First-principles data

Crystal  Space group  Case  Theory  Remark  Result
orthorhombic Lu4S3O4  Amm2, No. 38  -  DFT (PBEsol)  -  hole effective mass (harmonic mean over directions) 0.762 mₑ
tetragonal CsNiC2N2Br  I4/mmm, No. 139  -  DFT (PBEsol)  -  hole effective mass (harmonic mean over directions) 0.994 mₑ; Hill-averaged shear modulus G_H 16.34 GPa; E_VRH 42.98 GPa; c11 113.4 GPa; c12 78.17 GPa; c13 8.03 GPa
monoclinic Bi3SbV4O16  P2, No. 3  -  DFT (r2SCAN)  doubtful: two programs disagree under PBEsol  hole effective mass (harmonic mean over directions) 1.363 mₑ
rhombohedral In4Al2P3SbAs2  R3, No. 146  -  DFT (PBEsol)  doubtful: the gap is so narrow that the bands may be inverted  hole effective mass (harmonic mean over directions) 0.113 mₑ
orthorhombic CuBSe2  Pna21, No. 33  -  DFT (PBEsol)  -  hole effective mass (harmonic mean over directions) 0.363 mₑ; Hill-averaged shear modulus G_H 53.96 GPa; E_VRH 137.3 GPa; polycrystalline Poisson's ratio ν (Hill average) 0.272; longitudinal sound velocity v_l (polycrystalline) 5.452 km s⁻¹
orthorhombic Sn3ZnO4  Amm2, No. 38  -  optB86b-vdW+U  -  hole effective mass (harmonic mean over directions) 0.827 mₑ
Na3LiS4  C222  -  DFT (PBEsol)  doubtful  hole effective mass (harmonic mean over directions) 0.943 mₑ
tetragonal LiO2Cl  P42/ncm, No. 138  two-dimensional (2D) nanosheet, thickness of 2 layers  MVS  -  hole effective mass (harmonic mean over directions) 3.171 mₑ
Cu2ZnBr4  P-42m  -  DFT (r2SCAN)  -  hole effective mass (harmonic mean over directions) 1.245 mₑ; Hill-averaged shear modulus G_H 11.20 GPa; E_VRH 29.68 GPa; c11 36.57 GPa; c12 21.63 GPa; c13 25.20 GPa
tetragonal CaMg2CdTe2Se2  I4/mmm, No. 139  -  DFT (PBEsol)  -  hole effective mass (harmonic mean over directions) 0.644 mₑ; Hill-averaged shear modulus G_H 30.73 GPa; E_VRH 77.59 GPa; c11 105.0 GPa; c12 28.97 GPa; c13 29.26 GPa
monoclinic BiSb3Te6  Pm, No. 6  two-dimensional (2D) nanosheet, 1 layer thick  DFT-LDA  -  hole effective mass (harmonic mean over directions) 0.461 mₑ
rhombohedral KBiSSe  R3m, No. 160  -  DFT (PBEsol)  doubtful  hole effective mass (harmonic mean over directions) 1.595 mₑ
monoclinic KSnFBr2  P21/m, No. 11  two-dimensional (2D) nanosheet, 1 layer thick  vdW-DF2  -  hole effective mass (harmonic mean over directions) 1.143 mₑ
monoclinic LuSc3C3  Cc, No. 9  -  r²SCAN+SOC  -  hole effective mass (harmonic mean over directions) 0.197 mₑ
monoclinic NaAgZnCdIn2S6  Pm, No. 6  -  DFT (PBEsol)  -  hole effective mass (harmonic mean over directions) 0.417 mₑ; Hill-averaged shear modulus G_H 14.95 GPa; E_VRH 41.05 GPa; highest Gamma-point phonon wavenumber of the calculated cell 355.9 cm^-1; formation energy referenced to the Pm phases of NaAgCd2In2S6 and NaAgZn2In2S6 1.429 meV atom⁻¹; polycrystalline Poisson's ratio ν (Hill average) 0.373
orthorhombic LaCrCl3F3  Fmm2, No. 42  -  r²SCAN+rVV10  doubtful  hole effective mass (harmonic mean over directions) 3.115 mₑ
orthorhombic SrLaAuSTe2  Cmcm, No. 63  -  r²SCAN+SOC  -  hole effective mass (harmonic mean over directions) 0.361 mₑ
triclinic C3NH5Br  P-1, No. 2  two-dimensional (2D) nanosheet, thickness of 2 layers  r²SCAN+D3(BJ)  doubtful  hole effective mass (harmonic mean over directions) 6.673 mₑ
monoclinic In6Al3GaP2As8  C2, No. 5  -  DFT (r2SCAN)  -  hole effective mass (harmonic mean over directions) 0.153 mₑ; formation energy referenced to the Imm2 phases of In3Al2PAs4 and In3Ga2PAs4 -1.152 meV atom⁻¹
monoclinic Al2Ge2O7  P21/c, No. 14  -  DFT-LDA  doubtful  hole effective mass (harmonic mean over directions) 1.778 mₑ
Be2SnGeP4  I-4  -  DFT (PBEsol)  -  hole effective mass (harmonic mean over directions) 0.238 mₑ; Hill-averaged shear modulus G_H 56.68 GPa; E_VRH 138.7 GPa; c11 138.6 GPa; c12 56.72 GPa
CdI2-type SiS2  -  two-dimensional (2D) nanosheet, 1 layer thick  rVV10  doubtful: two programs disagree under rVV10  hole effective mass (harmonic mean over directions) 0.347 mₑ
Mg6STe5  C2/m  -  DFT (PBEsol)  doubtful  hole effective mass (harmonic mean over directions) 0.517 mₑ
orthorhombic Sr2CaP4  Fdd2, No. 43  -  DFT (r2SCAN)  -  hole effective mass (harmonic mean over directions) 1.433 mₑ
ScInGaCrO6  R3  -  mBJ  -  hole effective mass (harmonic mean over directions) 4.610 mₑ; largest local spin magnetic moment μ_spin 2.744 μ_B
Hf2PtS3Se3  Cm  -  DFT-LDA  doubtful  hole effective mass (harmonic mean over directions) 0.401 mₑ
rhombohedral Cd2HfTiO6  R3, No. 146  -  DFT (r2SCAN)  doubtful  hole effective mass (harmonic mean over directions) 1.423 mₑ
BiSBr  P21/m  sheet, 1 layer  TASK  -  hole effective mass (harmonic mean over directions) 1.161 mₑ
tetragonal BaSrSnGeN4  I-4, No. 82  -  DFT (PBEsol)  -  hole effective mass (harmonic mean over directions) 1.017 mₑ; Hill-averaged shear modulus G_H 39.59 GPa; E_VRH 104.6 GPa; c11 216.5 GPa; c12 66.24 GPa; c13 76.88 GPa
orthorhombic Cu2SiS2Se  Imm2, No. 44  -  DFT (r2SCAN)  doubtful  hole effective mass (harmonic mean over directions) 1.100 mₑ
monoclinic ScBi2SbTe6  Pm, No. 6  two-dimensional (2D) nanosheet, 1 layer thick  r²SCAN+D3(BJ)  -  hole effective mass (harmonic mean over directions) 0.573 mₑ
monoclinic Sn3O4  P21/c, No. 14  -  mBJ  -  hole effective mass (harmonic mean over directions) 2.117 mₑ